Simulation summary

We ran SevenNet-l3i5 (machine-learned potential) on cubic TaNi₂Al(110) in Fm3̄m (thickness t = 12.6 Å) and found that its E_surf is 1.70 J m⁻².
We ran LDA on cubic TiNiCuAl(110) in F4̄3m (thickness t = 4.2 Å) (remark: doubtful: it includes the strain energy of another functional's geometry) and found that its E_surf is 2.13 J m⁻².
We ran HSE06 on cubic NiBi₂(110) in Pa3̄ (thickness t = 9.2 Å) (remark: doubtful: it includes the strain energy of another functional's geometry) and found that its E_surf is 0.53 J m⁻².
When monoclinic Ge₂SbTe₄(110) in C2/m (thickness t = 3.9 Å) is calculated with HSEsol (remark: doubtful: it includes the strain energy of another functional's geometry), the E_surf is 0.26 J m⁻².
When tetragonal Sc₅Ru₄In(101) in P4/mmm (thickness t = 9.4 Å) is calculated with N12 (remark: doubtful: it includes the strain energy of another functional's geometry), the E_surf is 2.13 J m⁻².
When orthorhombic Ga₅N₂P₃(100) in Imm2 (thickness t = 3.6 Å) is calculated with r2SCAN+D3(BJ), the E_surf is 0.78 J m⁻².
When hexagonal Mg₃Y₃CuSi₂(101̄0) in P6̄2m (thickness t = 18.5 Å) is calculated with HSE06 (remark: doubtful: it includes the strain energy of another functional's geometry), the E_surf is 1.35 J m⁻².
When hexagonal Mg₂Si(101̄0) in P6̄2m (thickness t = 12.2 Å) is calculated with PBEsol, the E_surf is 0.97 J m⁻².
We ran HSE06 on monoclinic Sc₆AlN₇(100) in C2/m (thickness t = 9.8 Å) and found that its E_surf is 1.93 J m⁻².
When trigonal SrBeAsH(112̄0) in P3m1 (thickness t = 5.9 Å) is calculated with LDA (remark: doubtful: it includes the strain energy of another functional's geometry), the E_surf is 1.04 J m⁻².
When the (110) surface of Ti5Te4 in I4/m (21.4 Å film) is calculated with HSE06 (remark: doubtful: it includes the strain energy of another functional's geometry), the E_surf is 0.38 J m⁻².
When tetragonal MnNi₂(001) in I4₁/amd (thickness t = 5.4 Å) is calculated with HSE06 (remark: doubtful: it includes the strain energy of another functional's geometry), the E_surf is 1.42 J m⁻².
We ran HSE06 on the (001) surface of YNiAl3 in Pnma (21.1 Å film) (remark: doubtful: it includes the strain energy of another functional's geometry) and found that its E_surf is 1.77 J m⁻².
We ran PET-OMat-S (machine-learned potential) on tetragonal Ta₂WO₆(001) in P4₂/mnm (thickness t = 4.2 Å) and found that its E_surf is 1.82 J m⁻².
We ran N12 on hexagonal Mg₂CoSn(0001) in P6₃/mmc (thickness t = 8.6 Å) (remark: doubtful: it includes the strain energy of another functional's geometry) and found that its E_surf is 1.08 J m⁻².
When monoclinic ordered Sc₀.₄In₀.₄Ga₀.₂N(110) in C2/m (thickness t = 12.1 Å) is calculated with r2SCAN+rVV10, the E_surf is 2.40 J m⁻².
We ran PBEsol on tetragonal NbV₄Mn₅(110) in P4/mmm (thickness t = 4.1 Å) (remark: doubtful) and found that its E_surf is 3.04 J m⁻².
We ran HSE06 on tetragonal TaV₅W₄(110) in P4/mmm (thickness t = 8.7 Å) (remark: doubtful: it includes the strain energy of another functional's geometry) and found that its E_surf is 3.05 J m⁻².
When tetragonal HoTiGe(100) in P4/nmm (thickness t = 4.0 Å) is calculated with r2SCAN, the E_surf is 1.45 J m⁻².
We ran HSE06 on the (11-20) surface of Cd3STe2 in P3m1 (8.9 Å film) and found that its E_surf is 0.20 J m⁻².
When trigonal Ru₂Co(0001) in P3̄m1 (thickness t = 12.6 Å) is calculated with MACE-MPA-0 (machine-learned potential), the E_surf is 2.49 J m⁻².
When tetragonal Ca₄PdAg(110) in P4/mcc (thickness t = 10.4 Å) is calculated with r2SCAN, the E_surf is 0.63 J m⁻².
When orthorhombic LuGaO₃(100) (thickness t = 11.0 Å) is calculated with SOGGA (remark: doubtful: it includes the strain energy of another functional's geometry), the E_surf is 1.42 J m⁻².
We ran LDA on monoclinic SrOsO₃(001) in C2/m (thickness t = 4.1 Å) (remark: doubtful: it includes the strain energy of another functional's geometry) and found that its E_surf is 1.16 J m⁻².
When rhombohedral KInSbH(112̄0) in R3m (thickness t = 11.3 Å) is calculated with HSE06, the E_surf is 0.38 J m⁻².
When the (100) surface of YAu2Ga2 in I4/mmm (6.0 Å film) is calculated with LDA (remark: doubtful: it includes the strain energy of another functional's geometry), the E_surf is 1.50 J m⁻².
We ran PET-MAD-S 1.6 (machine-learned potential) on the (110) surface of YAuCuIn in F-43m (4.8 Å film) and found that its E_surf is 1.11 J m⁻².
We ran PBEsol on Heusler ErPd₂In(110) (thickness t = 9.4 Å) and found that its E_surf is 1.01 J m⁻².
We ran PBEsol on tetragonal LaIr₂SnSb(100) in P4/nmm (thickness t = 4.4 Å) and found that its E_surf is 0.96 J m⁻².
When tetragonal Hf₄NiAl(101) in P4/mcc (thickness t = 4.1 Å) is calculated with r2SCAN+rVV10 (remark: doubtful: it includes the strain energy of another functional's geometry), the E_surf is 2.16 J m⁻².
When monoclinic Ga₂AlNAs₂(010) in Cm (thickness t = 3.7 Å) is calculated with HISS (remark: doubtful: it includes the strain energy of another functional's geometry), the E_surf is 0.50 J m⁻².
When the (110) surface of Co3Pt5 in P4/mmm (7.6 Å film) is calculated with MEAM (force field), the E_surf is 2.31 J m⁻².